Simulation summary

nitrogen substituting for oxygen in amorphous gallium zinc oxide with Ga:Zn = 1:1, at an O site originally bonded to Ga at 1.79 Å, Zn at 1.90 Å, Zn at 1.95 Å
functional: r²SCAN
remark: a learned potential made the glass; not checked against measurements, and a related check on crystals missed; a single hole may be bound too weakly; one site in one model; includes a lasting rearrangement of the glass
transition level below conduction band (+1/0): 1.17 eV
transition level above valence band (+1/0): 0.45 eV

interstitial O₂ molecule in amorphous In-Ga-Zn oxide (In:Ga:Zn = 2:1:3), at a site beside a void where it rests at charge 0 as a triplet O2 molecule, with O bonded to Zn at 2.29 Å, and O bonded to In at 2.55 Å
functional: HSE
remark: a learned potential made the glass; not checked against measurements, and a related check on crystals missed; one site in one model
transition level below conduction band (0/-1): 1.11 eV

an interstitial O2 molecule in amorphous In-Ga-Zn oxide (In:Ga:Zn = 3:2:1), at a site beside a void where it rests at charge 0 as a triplet O2 molecule, with O bonded to In at 2.50 Å, and O bonded to no metal
functional: DD-PBE0
remark: a learned potential made the glass; not checked against measurements, and a related check on crystals missed; one site in one model
transition level below conduction band (0/-2): 1.14 eV
transition level below conduction band (0/-1): 1.48 eV
transition level below conduction band (-1/-2): 0.81 eV

fluorine substituting for oxygen in amorphous indium gallium zinc oxide (In:Ga:Zn = 2:1:1), at an O site originally bonded to Ga at 1.83 Å, Ga at 1.84 Å, Zn at 2.03 Å
functional: DD-PBE0
remark: a learned potential made the glass; not checked against measurements; one site in one model; includes a lasting rearrangement of the glass
transition level below conduction band (+1/-1): -0.53 eV

chlorine substituting for oxygen in amorphous indium gallium zinc oxide (In:Ga:Zn = 10:1:1), mean over sites
functional: DD-PBE0
remark: a learned potential made the glass; not checked against measurements; some sites trap no further electrons; some of its traps are shallow in r2SCAN, and may ionise in a larger cell
transition level below conduction band (+1/-1): -0.56 eV

nitrogen substituting for oxygen in amorphous indium gallium zinc oxide (In:Ga:Zn = 1:3:2), at an O site originally bonded to Ga at 1.82 Å, Ga at 1.88 Å, Zn at 1.94 Å
functional: HSE
remark: a learned potential made the glass; not checked against measurements, and a related check on crystals missed; the RPA puts such levels lower in energy; one site in one model
transition level below conduction band (+1/-1): 1.17 eV

O-site Cl dopant in a-InGaZnO₄, at an O site originally bonded to Ga at 1.92 Å, Zn at 1.94 Å, Zn at 1.99 Å, Zn at 2.06 Å
functional: HISS
remark: a learned potential made the glass; not checked against measurements; one site in one model
transition level below conduction band (+1/-1): -0.91 eV

N on O's site in amorphous In-Zn oxide (In:Zn = 2:1), at an O site originally bonded to In at 2.04 Å, In at 2.05 Å, In at 2.11 Å
functional: HSE06 (relaxed in HSE06)
remark: a learned potential made the glass; not checked against measurements, and a related check on crystals missed; one site in one model; includes a lasting rearrangement of the glass
transition level below conduction band (+1/0): 0.71 eV
transition level above valence band (+1/-1): 1.39 eV
transition level above valence band (+1/0): 1.28 eV